First-principles data

aluminum gallium oxide Al3GaO4 (P1, triclinic) by vdW-DF2 -> alloy formation enthalpy from the Imm2 parent compounds GaO and AlO -37.66 meV per atom